{"compound": "molecular O2 at an interstitial site in a-InGaZnO4 with a reduced density of 5.24 g/cm³", "system": "at a site beside a void where it rests at charge 0 as a triplet O2 molecule, with O bonded to no metal, and O bonded to Zn at 2.40 Å", "method": "HSE06 (relaxed in HSE06)", "remark": "a learned potential made the glass; not checked against measurements, and a related check on crystals missed; one site in one model", "(0/-2) CTL below the CBM [eV]": 0.40, "(0/-1) CTL below the CBM [eV]": 0.60, "(-1/-2) CTL below the CBM [eV]": 0.20}